DFT results

Pt2CdGa (P4/mmm) by DFT-PBEsol -> wavenumber of the lowest-lying optical phonon at the Brillouin zone centre (negative if imaginary) 59.82 cm^-1, basal-plane ρ<sub>e</sub>-ph at 300 K 7.176 μΩ-cm, ρ<sub>c</sub> (phonon-limited, 300 K) 5.376 μΩ-cm, EPC constant λ 0.264, average distance an electron travels between collisions at 300 K 23.45 nm
AgAlMg<sub>2</sub>Se<sub>4</sub> (No. 121), under biaxial strain of +2.4% in the (001) plane, other dimensions fixed by DFT-r2SCAN -> wavenumber of the lowest-lying optical phonon at the Brillouin zone centre (negative if imaginary) 50.80 cm^-1, relative permittivity ε<sub>r</sub> (electronic contribution, averaged over directions) 5.018, orientationally averaged refractive index in the long-wavelength limit 2.240, n<sub>e</sub> − n<sub>o</sub> -0.064
RuGe2 (C2/m), at 10 GPa by DFT-r2SCAN -> wavenumber of the lowest-lying optical phonon at the Brillouin zone centre (negative if imaginary) 135.7 cm^-1
Sb4Se3 (R-3m), +1% uniaxial strain along [1-100] by rev-vdW-DF2 -> wavenumber of the lowest-lying optical phonon at the Brillouin zone centre (negative if imaginary) 31.67 cm^-1
PdFe8 (I4/mmm) by DFT-r2SCAN -> wavenumber of the lowest-lying optical phonon at the Brillouin zone centre (negative if imaginary) 106.5 cm^-1
S<sub>2</sub>Se<sub>4</sub>SiSn<sub>2</sub> (No. 156), 3 GPa by DFT (LDA) -> wavenumber of the lowest-lying optical phonon at the Brillouin zone centre (negative if imaginary) 30.58 cm^-1
Ba<sub>2</sub>CaCdSe<sub>4</sub> (No. 10), constrained to the Ba<sub>2</sub>SrCaSe<sub>4</sub> lattice by DFT-PBEsol -> wavenumber of the lowest-lying optical phonon at the Brillouin zone centre (negative if imaginary) 19.78 cm^-1
rubidium hydrosulfide (No. 63) by AM05 -> wavenumber of the lowest-lying optical phonon at the Brillouin zone centre (negative if imaginary) 40.71 cm^-1, relative permittivity ε<sub>r</sub> (electronic contribution, averaged over directions) 2.805, orientationally averaged refractive index in the long-wavelength limit 1.675
4H-silicon carbide, -1% biaxial strain parallel to (10-10) by DFT-r2SCAN -> wavenumber of the lowest-lying optical phonon at the Brillouin zone centre (negative if imaginary) 199.4 cm^-1, mean phonon thermal conductivity κ<sub>ph</sub> at a temperature of 300 K 450.8 W/m·K, lattice thermal conductivity perpendicular to the c axis at 300 K 479.8 W/m·K, c-axis phonon thermal conductivity κ<sub>ph</sub> at T = 300 K 392.8 W/m·K, κ<sub>l</sub>,avg (300 K, no isotope scattering) 512.4 W/m·K [experiment: SiC (4H, P63mc): thermal conductivity 4.8 W/(cm K) (single crystal, 5e+15 carriers per cm³, in the basal plane, 298 K, n-type, steady-state temperature difference); unstrained SiC (4H, P63mc): thermal conductivity 5 W/(cm K), thermal conductivity 324 W/(m K) (single crystal, along c, 300 K, semi-insulating)]
MnPtSe<sub>4</sub> (No. 10) by rVV10 (remark: not the ground state) -> wavenumber of the lowest-lying optical phonon at the Brillouin zone centre (negative if imaginary) 82.16 cm^-1
zinc cyanamide (No. 122), 2 GPa by DFT-HSE06 -> wavenumber of the lowest-lying optical phonon at the Brillouin zone centre (negative if imaginary) 55.89 cm^-1
silver indium selenide (No. 166), +1.5% biaxial strain parallel to (11-20) by DFT-PBEsol -> wavenumber of the lowest-lying optical phonon at the Brillouin zone centre (negative if imaginary) 44.52 cm^-1
In<sub>4</sub>N<sub>4</sub>SZn (No. 160), under biaxial strain of +2% in the (0001) plane, other dimensions fixed by DFT-PBEsol -> wavenumber of the lowest-lying optical phonon at the Brillouin zone centre (negative if imaginary) 44.47 cm^-1
tricopper silicide (No. 221), constrained to the Cu<sub>3</sub>Ge lattice by optB88-vdW -> wavenumber of the lowest-lying optical phonon at the Brillouin zone centre (negative if imaginary) 100.2 cm^-1
Hf2Si (I4/mcm) by HSE12s -> wavenumber of the lowest-lying optical phonon at the Brillouin zone centre (negative if imaginary) 106.2 cm^-1
AlC<sub>2</sub>Nb<sub>2</sub> (No. 71), constrained to the ZrNb<sub>2</sub>C<sub>2</sub> lattice by MACE-MPA-0 (machine-learned potential) -> wavenumber of the lowest-lying optical phonon at the Brillouin zone centre (negative if imaginary) -156.6 cm^-1